Simulation summary

According to PBEsol, the band of the Mo-Cl stretch of Cl bonded to Mo (mixed with the skeletal bend at Mo bonded to Cl, two O and Si; one mode per cell) at the reacting site after the step Si-H* + MoO2Cl2 → Si-MoO2Cl* + HCl on Si(111), with one H on each top Si atom (1.2 nm² cell) (remark: not checked against measurements; the product may have lower forms) has an out-of-plane IR intensity per cell of 15 km/mol.

According to r²SCAN+rVV10, the band of the rock of SiH2 bonded to I and O (mixed with the twist of SiH2 bonded to I and O; skeletal bend at SiH2 bonded to I and O; one mode per cell) at the reacting site after the step O-H* + SiH2I2 → O-SiH2I* + HI on α-cristobalite SiO$_2$(101) surface with 4.9 single silanol groups per nm² (lateral cell size 1.6 nm²) (remark: not checked against measurements; the product may have lower forms) has an out-of-plane IR intensity per cell of 2.6 km/mol.